DFT results

PBE+D3(BJ) run on monoclinic ordered InTe0.5Se0.5 (space group Cm, no. 8) finished: energy relative to the Cm order with 48% unlike pairs = 4.278 meV/atom
r²SCAN run on monoclinic Ga4Al3As7 (space group Cm, no. 8), Cm order with 52% unlike pairs finished: energy relative to the Cm order with 48% unlike pairs = 0.305 meV/atom
GGA-PBEsol run on monoclinic Mg3Zn4O7 (space group Cm, no. 8), Cm order with 52% unlike pairs finished: energy relative to the Cm order with 48% unlike pairs = -0.501 meV/atom